First-principles data

Task: estimate the r²SCAN shifted to the HSE06 gap + SOC result for NaBiW2O8 (space group I-4).
Answer: onset of direct absorption at 1 per μm 4.13 eV, calculated onset above band gap 0.44 eV, onset of direct absorption at 10 per μm 4.20 eV, direct absorption at 589 nm 0.00 per μm and efficiency of an ideal solar cell 0.5 μm thick by direct absorption 0.0 %

Q: What does r²SCAN shifted to the HSE06 gap give for TaPaTl2O8 (space group Cmmm, no. 65)?
A: The onset of direct absorption at 1 per μm is 3.71 eV, the calculated onset above band gap is 0.66 eV, the onset of direct absorption at 10 per μm is 4.44 eV, the direct absorption at 589 nm is 0.00 per μm and the efficiency of an ideal solar cell 0.5 μm thick by direct absorption is 0.9 %.